Calculated properties

Rb5US6 (C2/m, No. 12) was studied in r²SCAN+rVV10, where its magnitude of the U spin magnetic moment with spin-orbit coupling equals 0.17 μ_B, its magnitude of the S spin magnetic moment with spin-orbit coupling equals 0.14 μ_B and its net spin magnetisation including spin-orbit coupling equals 1.00 μB per formula unit.